Simulation summary

Ba on Hf's site in 1T-HfS2 (P-3m1) was studied in HSE06, where its nearest-neighbour Ba–S distance, charge state +2 equals 3.08 angstrom, its off-center displacement of Ba (charge state +2) equals 1.99 angstrom, its nearest-neighbour Ba–S distance, charge state 0 equals 2.87 angstrom, its off-center displacement of Ba (charge state 0) equals 1.77 angstrom, its nearest-neighbour Ba–S distance, charge state -2 equals 2.77 angstrom and its off-center displacement of Ba (charge state -2) equals 1.28 angstrom. The complex formed by Ti replacing Mo and a S-site vacancy (Ti(Mo)–V(S)) in 2H-molybdenum(IV) sulfide (2H polytype, experimental lattice constants, charge state 0) was studied in r2SCAN (remark: such values missed their lab check, which had only other elements; the ground state's spin is unsure), where its S 2p initial-state CLS (binding-energy scale, perfect-crystal reference) of one atom at a distance of 2.3 Å from the defect centre equals -0.02 eV, its initial-state S 2p BE shift vs. the perfect crystal (avg. of 2 atoms, 2.5 Å from defect center) equals -0.49 eV, its initial-state Mo 3d BE shift vs. the perfect crystal (avg. of 2 atoms, 2.6 Å from defect center) equals -0.24 eV, its mean S 2p BE shift vs. defect-free bulk in the initial-state approximation (2 atoms 3.4 Å from the defect centre, lower-valued of 2 groups at this distance) equals -0.42 eV, its average initial-state S 2p core-level shift (CLS, binding-energy scale) from pristine bulk for 2 atoms in the shell 3.4 Å from the defect center, higher in value of the shell's 2 environments equals -0.08 eV and its initial-state Mo 3d BE shift vs. the perfect crystal (avg. of 2 atoms, 3.4 Å from defect center) equals -0.14 eV. An ordered monolayer of the carboxylic acid C7H6O2 (R-COOH → RCOO* + ½ H2, R = phenyl) on bare WC(0001), ending in W (Γ = 3.9 molecules nm⁻², 2/cell) was studied in optB88-vdW on rev-vdW-DF2 geometries (remark: this kind of calculation missed its lab check; such changes were mostly too negative; noisy by about 0.05 eV; a carboxylate has bent over, and binds through its carbon too; a ring has leant over, and binds through its carbons), where its ΔΦ equals -1.40 eV. A surface Si atom (bonded to H, Si and Ge, and to Cl of the adsorbate; 0.1 Å below the adsorbate-free surface's top heavy atom) beside reacted InCl3 (inserted into a surface Ge-Si bond) on Si0.5Ge0.5(100)-(2×1):H with one H per dimer atom (0.82 nm⁻² coverage) was studied in r2SCAN ΔSCF on r2SCAN+rVV10 geometries (remark: its lab check passed, but had no case like this; one random arrangement of the alloy; other products may be lower), where its Si 2p3/2 binding energy (referenced to the vacuum level of the adsorbate-free surface, calibrated to one measured line) equals 105.17 eV, its EB(Si 2p3/2) − EB(substrate Si 2p3/2) equals 1.21 eV, its Si 2p3/2 CLS in the initial-state approximation, relative to the substrate peak equals 0.78 eV and its relaxation contribution to the Si 2p3/2 chemical shift with respect to the substrate peak equals 0.43 eV. Within CCSD(T)//ωB97X-D3(BJ), the gas-phase dissociative ionization e⁻ + ZnMe(iBu) → ZnMe⁺ + iBu + 2 e⁻ (remark: not checked against measurements) is found to have a thermochemical threshold at 0 K of 10.39 eV. Within PBEsol on r2SCAN+rVV10 geometries, a freestanding ZrO2 membrane with (101) faces and 6 cation layers, derived from the tetragonal P42/nmc polymorph (Miller indices based on a 3.6 × 3.6 × 5.2 Å unit cell, unpassivated, 2 Lu_Zr + 1 V_O per 45 Å² cell, Lu in the surface cation layer) (remark: not checked against measurements) is found to have a Lu doping energy relative to bixbyite Lu2O3 as reactant and monoclinic ZrO2 as product of -0.387 eV per Lu and a vacuum-level offset of the doped film minus that of the undoped film (dopant-side face relative to the opposite face) of -0.33 eV. Within binary-encounter-Bethe (BEB) theory on G0W0 levels//ωB97X-D3(BJ), gaseous O3 (name: ozone) (remark: not checked against measurements; spin-contaminated) is found to have a position of the maximum in the electron ionisation cross-section of 106 eV. Zr on Al's site next to interstitial H in wurtzite AlN (P63mc) (charge -1, Cs symmetry, local vibrational mode: the 2nd highest of 3) was studied in PBEsol at r2SCAN's lattice, where its harmonic vibrational wavenumber equals 1483 1/cm. Within rev-vdW-DF2, solid Re(Et)O3 (P21/c molecular crystal with 4 formula units in the primitive unit cell) (remark: this method missed its lab check on differences between like compounds) is found to have a zero-point energy contribution to the sublimation enthalpy of -1.9 kJ/mol. Within r2SCAN ΔSCF, an O atom (of a hydroxyl; neighbours Zn at 1.99 Å (which has 4 O), In at 2.35 Å (6 O), Zn at 2.42 Å (5 O); H at 0.968 Å; 0.97 Å from the defect) at interstitial H (charge -1; as a hydroxyl; nearest metals Zn at 2.4 Å, Zn at 2.7 Å, Zn at 2.7 Å, In at 2.8 Å and In at 2.9 Å) in amorphous In-Zn oxide (In:Zn = 1:3) (remark: a learned potential made the glass; it may ionize in a larger cell; metals trap two of the electrons, and in HSE06 such forms are almost never as stable as charge +1; includes a lasting rearrangement of the glass; without the cell's charged background, about 0.2 eV higher per unit of positive charge) is found to have an oxygen 1s core-level binding energy minus its mean value in the film without defects of 0.98 eV. H atom transfer from adsorbed CH3N(CH2)CH2CH2N to the Al-terminated Ni2Al3(10-11) surface, leaving CH2N(CH2)CH2CH2N* was studied in harmonic transition-state theory on optB88-vdW//rev-vdW-DF2 (remark: the same calculation in rev-vdW-DF2 missed its lab check on barriers), where its log10 of the rate constant of the forward reaction in s⁻¹ at 200 °C equals -3.3, its log10 of the rate constant of the forward reaction in s⁻¹ at 300 °C equals -0.5, its log10 of the rate constant of the forward reaction in s⁻¹ at 400 °C equals 1.5 and its log10(k_rev/s⁻¹) at 300 °C, per site at unit coverages equals -3.7. An In atom (bonded to 6 O at 2.04 to 2.46 Å) in amorphous ternary oxide containing indium and gallium in a mole ratio of 1 to 5 (no defects, quench #4) was studied in r2SCAN with semicore states (remark: such values missed their lab check, which had only other elements; a learned potential made the glass), where its C_Q(¹¹⁵In) equals -290 MHz. Within HISS, Fe on Si's site in Si2N2O (Cmc21) (net spin 5 μB at charge -1 and 4 μB at charge -2) (remark: such values missed their lab check) is found to have an emission linewidth at 0 K for electron capture by the -1 charge state of 0.57 eV and a luminescence band width at 0 K for capture of a hole by the defect with charge -2 of 0.58 eV. The complex formed by C replacing Si and a N-site vacancy (C(Si)–V(N)) in beta-silicon nitride (P63/m, no. 176) (N site type: 3 × Si at mean 1.73 Å, spin polarization 0 μB at q = +3 and 1 μB at q = +2) was studied in r2SCAN (remark: one charge is never the lowest (negative U); such energies were too low in their lab check), where its vertical emission energy for recombination of a conduction band electron with the defect in charge state +3 equals 2.59 eV and its vertical photoionisation energy for hole release from charge state +3 equals 2.40 eV. Within r2SCAN, interstitially incorporated La in amorphous Ru50Zr50 (atom relaxed after insertion at the largest voids, unweighted mean over sites) (remark: a learned potential made the glass) is found to have a q_Bader(La) at the lowest-barrier saddle point of 0.76 e, an atomic volume of La from Bader analysis, saddle point of the easiest hop of 21.2 Å3, a local magnetic moment of La at the transition state of the lowest-barrier jump of 0 μ_B and a dNN(La) at the saddle point of the lowest-barrier hop of 2.64 angstrom. The complex formed by Al replacing Hf and Sc replacing Hf (Al(Hf)–Sc(Hf)) in o-hafnium dioxide (Pca21, no. 29) (charge -1, spin 1/2, about C1 symmetry, nucleus: Al with 6 O at 1.91 to 2.03 Å, part of the defect, 1.91 Å from the atom with the most spin) was studied in HSE06 (remark: this charge is never the stable one; the electron may be partly the host's own), where its ²⁷Al CQ equals -4.23 MHz, its quadrupolar asymmetry parameter ηQ equals 0.65, its Voronoi spin population of the atom equals -0.010 electrons, its integrated s spin density inside the atomic PAW sphere equals -0.003 electrons, its atomic p spin population ρp (PAW sphere) equals -0.005 electrons and its Nd↑ − Nd↓ in the atom's PAW sphere equals -0.001 electrons. Within r2SCAN, polar Pca2₁ Hf0.5Zr0.5O2 with cation-site Gd and anion-site F fractions of 12.5% and 6.25% respectively (stress-free, single Hf14Zr14Gd4O60F4 special quasirandom structure, lowest-barrier path found without constraints for polarization reversal in 32 formula units) (remark: not checked against measurements; may be too low) is found to have a barrier height for polarization switching of 44.0 meV per formula unit. Pd solute in hafnium mononitride (HfN) (Fm-3m, no. 225) (chemical-potential range limited by precipitation of the pure elements or by vacancies forming spontaneously, without other compounds as competing phases) was studied in r2SCAN (remark: not checked against measurements), where its equilibrium activation energy for diffusion by the interstitial mechanism, relative to its most stable site (Hf-rich limit) equals 6.71 eV and its equilibrium activation energy for diffusion by the interstitial mechanism, relative to its most stable site (N-rich limit) equals 7.60 eV. Within HSE06 ΔSCF, an O atom (bonded to 3 Hf at 2.06 to 2.12 Å; 3.6 Å from the defect's centre; 2.0 Å into the amorphous HfO2 from the interface) at an O vacancy with added H (charge +1; at the interface) in a stack of a-HfO2-coated a-SiO2 (remark: atoms' shifts narrowly missed their lab check; one small model of the interface) is found to have a ΔBE(O 1s) vs. the interior mean of defect-free amorphous HfO2 of 0.42 eV. CH3CH2OH* dissociation to CH3CHOH* and H* on the Mo(110) surface with 2.3 preadsorbed EtCp ligands per nm² (slab area 1.75 × 10⁻¹⁴ cm² per cell) was studied in r2SCAN+rVV10//rev-vdW-DF2 (remark: the same calculation in rev-vdW-DF2 missed its lab check on clean surfaces' barriers), where its reaction barrier measured from the adsorbed reactant equals 0.80 eV, its reverse barrier referenced to the products adsorbed separately equals 1.51 eV and its saddle-point energy with respect to the gaseous reactant equals 0.25 eV. The band of the umbrella of CH3 bonded to Al (2 modes per cell) at the reacting site after the step O-H* + AlMe3 → O-AlMe2* + CH4 on amorphous InGaZnO4 with 6.9 OH/nm² (computational cell 1.2 nm² in area) was studied in PBEsol (remark: such values missed their lab check in r2SCAN+rVV10; one small patch, and a learned potential made the glass; the product may have lower forms), where its intensity-weighted average harmonic wavenumber equals 1135 1/cm. Within r2SCAN+rVV10, the band of the O-H stretch of hydrogen-bonded OH bonded to Si (one mode per cell) at the reacting site after the step O-SiMe3* + AlMe2(OiPr) → O-AlMe(OiPr)* + SiMe4 (earlier: SiMe3(NMe2) binds at O-H and loses NMe2 as HNMe2) on (101) surface of α-cristobalite SiO2 with 4.9 Q³ silanols/nm² (computational cell 1.6 nm² in area) (remark: the product may have lower forms) is found to have an average bond length for the stretching mode of 1.009 angstrom, a longitudinal interatomic force constant (Cartesian IFC) of the bond of 30.0 eV/Å² and a d(H···O) of 1.59 angstrom. An O atom (bonded to 1 In, 1 Ga and 2 Zn; 2.87 Å from the defect) at an O vacancy (charge +2; the missing O was bonded to 2 In and 1 Ga; nearest metals Ga at 2.4 Å, In at 2.4 Å, In at 2.4 Å, Zn at 3.0 Å and In at 3.6 Å) in amorphous In-Ga-Zn oxide (In:Ga:Zn = 1:2:1) was studied in LAK on r2SCAN geometries (remark: such values missed their lab check; a learned potential made the glass), where its oxygen-17 quadrupolar coupling C_Q equals 3.55 MHz. the elementary step SiHF* → SiH* + F* on the Si-terminated ZrSi2(021) surface, axes c < a < b was studied in rev-vdW-DF2 (remark: this method missed its lab check; the barrier may be too low, as DFT didn't follow the whole path), where its reaction barrier measured from the adsorbed reactant equals 0.50 eV. Within r2SCAN+rVV10, the ligand transfer F* + TiCl4 → Cl* + TiFCl3, which hands Cl to the added Zr atom (originally bonded to 6 F; already with 2 Cl in place of as many F) on β-ZrF4(100) with one added ZrF4 unit (periodic surface cell, 1.54 nm² in area) (remark: not checked against measurements; other bonds change too) is found to have a reaction energy from the separated reactants to the separated products of 0.13 eV and a reaction energy of the product desorption step of 0.46 eV. Within HSE06 on r2SCAN geometries, a Ga atom (bonded to 5 O; 3.48 Å from the defect) at an O vacancy with one H 2.1 Å away (charge -1; as H on metal; the missing O was bonded to 3 Ga; the metals nearest to the vacant site are Ga at 1.5 Å, Ga at 1.7 Å, Ga at 2.5 Å, Ga at 3.5 Å and Zn at 3.5 Å) in amorphous ternary oxide containing gallium and zinc in a mole ratio of 5 to 1 (remark: such values missed their lab check; a learned potential made the glass; metals trap two of the electrons) is found to have a C_Q(⁷¹Ga) of 15.8 MHz. Within DD-RSH-CAM, vanadium replacing Zn in zincblende zinc(II) sulfide (remark: less sure for a partly filled d or f shell; this method missed its lab check) is found to have a (0/+) donor level above the valence band of 2.06 eV and a (0/+) donor level below the conduction band of 2.04 eV. K replacing Ga (K(Ga)) in ordered Ga0.75Al0.25P (P-43m, no. 215) (chemically ordered alloy) was studied in HSE06 (remark: a further charge may be stable), where its maximum stable charge state, q_max equals 1 e and its lowest stable charge state equals -2 e. Within RPBE//r2SCAN+rVV10, the reaction Mg* + 2 HCl(g) + THF(g) → Mg vacancy holding 2 H + MgCl2(THF)(g) at a top Mg atom (originally bonded to 5 O) on bare MgO(100) (1.41 nm² cell) (remark: not checked against measurements) is found to have a net reaction energy per atom removed of -0.15 eV. Within HSE06 band edges on the r2SCAN+rVV10 line-up, the Pt(111)/Pca2_1-Hf0.5Zr0.5O2(111)/Pt(111) junction in short circuit (6 cation planes thick, ordered alloy, fcc Pt strained to fit the film, abrupt single-domain model, polarization counted from cubic fluorite, with W in place of all the outermost cations and 1 O added for each outermost cation at its top interface, polarized toward the top interface) (remark: this method missed its lab check; an electrode reconstructed; the film became distorted at an interface) is found to have a conduction-band offset from the electrode Fermi level (P away from the interface) of 2.74 eV, a conduction-band offset from the electrode Fermi level (P toward the interface) of 2.24 eV, an EF − EV at the interface that the polarisation points away from of 3.08 eV and a depth of the valence-band maximum below the electrode Fermi level (P toward the interface) of 3.58 eV. Within HISS, N_Si + H near the SiO2/Si(001) interface (model 3) (within non-crystalline SiO2, 0.8 Å from interface no. 1) (remark: one site in one model; one charge is only metastable; the passivant doesn't stay bonded at the defect; its depth differs with its charge; the same calculation in HSE06 missed its lab check) is found to have a Fermi energy relative to the Si VBM at which charge states +2 and 0 are equally stable of -0.73 eV and a Fermi energy relative to the Si VBM at which charge states +1 and 0 are equally stable of -1.61 eV. The band of the symmetric C-H stretch of CH3 bonded to N (the lower in wavenumber of 2 such; one mode per cell) at the reacting site after the step Hf(NEtMe)4 → Hf(NEtMe)3* + NEtMe* on clean p(2×2)-reconstructed Ge(100) surface with asymmetric dimers (computational cell 1.3 nm² in area) was studied in PBEsol (remark: another conformer than in r2SCAN+rVV10; the product may have lower forms), where its ω_harm equals 2865 1/cm.